TASK gives interstitial O near the monoclinic ZrO2(001)/amorphous SiO2 interface (2.4 Å into the monoclinic ZrO2 from interface 1, bonded to 1 O at charge +2, bonded to 1 Si + 1 Zr at charge -2) (remark: one site in one model; a metastable level in HSE06; includes a wider rearrangement of the stack; the defect moves or rebonds away from this site; not converged with the cell's size; its depth differs with its charge; the same calculation in HSE06 missed its lab check) a thermodynamic transition level ε(+2/+1) referenced to the valence band maximum of monoclinic ZrO2 of 4.19 eV.